Calculated properties

The metal atom (of those within 4 Å) whose 1s level changes most at an O vacancy (charge +2) in amorphous InGaZnO4 with a low mass density of 5.24 g cm⁻³ was studied in LAK ΔSCF on r2SCAN geometries (remark: not checked against measurements; a learned potential made the glass; without the cell's charged background, about 0.2 eV higher per unit of positive charge; some sites include a lasting rearrangement of the glass), where its mean Ga 2p core-level binding-energy shift over 7 Ga sites (relative to the Ga mean in the defect-free film) equals 0.63 eV, its minimum Ga 2p core-level shift (CLS) across 7 Ga sites, referenced to the mean Ga binding energy in the defect-free film equals -0.57 eV and its maximum ΔEB(Ga 2p) over 7 Ga-occupied sites, referenced to the mean for Ga in the defect-free film equals 1.60 eV.